r2SCAN, harmonic predicts that Hf₁₂TlPbGe₄C₆ (P6̄) has a minimum optical phonon frequency at q = 0 (r2SCAN, imaginary given as negative) of 53 1/cm, an ω_max(Γ) (r2SCAN, no LO-TO splitting) of 620 1/cm, a minimum r2SCAN phonon frequency at cell-doubling zone-boundary points (negative if imaginary) of 31 1/cm, a frequency of the most unstable phonon mode from r2SCAN (negative, or 0 if all modes are stable) of 0 1/cm, a highest frequency in the r²SCAN phonon dispersion of 620 1/cm and a mean phonon wavenumber at the r²SCAN level of 245 1/cm. r2SCAN meta-GGA gives Ti₁₂Si₁₇As₇ (Amm2) a net spin moment of 0.00 μ_B/atom. r2SCAN meta-GGA gives the (202̄1) AuScO₂ surface (P6₃/mmc) (remark: may be polar) a surface energy per unit area of 1.09 J m⁻². When SiSe2 (phase not stated) is measured, the band gap is 2.4 eV. HSE06 hybrid DFT predicts that SiSe₂ (I4₁/a) has a computed smallest direct band-gap energy Eg,dir of 3.49 eV and a bandgap calculated with spin–orbit coupling (SOC) of 3.31 eV. r2SCAN+rVV10 predicts that ZnBe₂Te₃ (P6₁) has a net spin moment of 0.00 μ_B/atom. DD-r2SCANH with spin-orbit coupling predicts that Zr4O11H6 (C2) has a computed band gap of 6.67 eV. r2SCANh gives TlAg₈Cu₈Al₁₅S₃₂ (P4̄) a computed band gap of 1.72 eV. r2SCAN meta-GGA gives AgNb₂O₆ (Pbcn) a volumetric mass density of 5.82 g/cm^3. r2SCAN+rVV10 predicts that the (111) RaNbO₃ surface (Pm3̄m) has a WF of 2.96 eV. r2SCAN meta-GGA predicts that Hf₉C₆As₄ (P3̄m1) has an average volume per atom of 15.1 Å³ per atom. r2SCAN meta-GGA gives CaRhIn₂ (Cmcm) a computed band gap of 0.00 eV. r2SCAN meta-GGA predicts that Ti₂MnCo (Fm3̄m) has a volumetric mass density of 6.75 g/cm^3, a formation energy ΔEcp relative to the most competing phases of 19 meV/atom, a cohesive energy of the solid of 4.60 eV per atom and a density of states at the Fermi level of 0.28 per eV per atom. r2SCAN meta-GGA predicts that the (001) K₆Cu₃MnTa₂Se₄S₈ surface (Fddd) has a surface energy per unit area of 0.13 J m⁻². r2SCAN meta-GGA predicts that the (001) Cs₂CaCl₄ surface (Pbam) has an ionisation energy of 6.81 eV. r2SCAN meta-GGA gives the (310) Ru₂O₅ surface (C2/c) a surface energy per unit area of 1.19 J m⁻². r2SCAN meta-GGA predicts that Zr₃In₂C₂ (R3̄m) has a ΔEf of -0.74 eV per atom. r2SCAN meta-GGA predicts that the (001) KMnZnAs₂ surface (I4̄m2) has a surface energy per unit area of 0.31 J m⁻². the RPA on two polymorphs (on r2SCAN's orbitals) predicts that w-BN has a RPA total-energy difference with respect to the other phase (positive if this one is higher) of 7 meV/atom. rev-vdW-DF2 predicts that PoS₂ (P3̄m1) has a net spin moment of 0.00 μ_B/atom. r2SCAN meta-GGA predicts that Li₂Ca₆Mg₃ZrS₁₂ (Cm) has an electronic contribution to the dielectric constant from r2SCAN of 5.20. r2SCAN meta-GGA gives Ti₃Nb₂Ru₂ (R3̄m) a volumetric mass density of 8.05 g/cm^3, a formation energy ΔEcp relative to the most competing phases of 32 meV/atom, a cohesive energy of the solid of 6.10 eV per atom and a density of states at the Fermi level of 0.61 per eV per atom. r2SCAN+rVV10 predicts that BaHf₆N₈ (P2/m) has a computed band gap of 0.00 eV. r2SCAN meta-GGA gives the (110) chalcopyrite MgGeP₂ surface a surface energy per unit area of 0.82 J m⁻². r2SCAN meta-GGA gives K₂Au₃Si₄O₈ (P1̄) a G of 32 GPa and a modulus of elasticity of 80 GPa.